Within HSE06 hybrid DFT, In<sub>3</sub>NAs<sub>2</sub> (P3m1) is found to have a density of states within about 0.4 eV of the Fermi level of 0.073 states/eV per atom.

Within MGGAC, Sn<sub>3</sub>Ta<sub>2</sub>SSe<sub>9</sub> (P3m1) is found to have a density of states within about 0.4 eV of the Fermi level of 0.260 states/eV per atom.

Pt2NiPdTe8 (P-1) was studied in r2SCAN meta-GGA, where its density of states within about 0.4 eV of the Fermi level equals 0.429 states/eV per atom.

Within r2SCAN+SOC, Ba5SrLa2Cd8 (I4/mmm) is found to have a density of states within about 0.4 eV of the Fermi level of 0.827 states/eV per atom.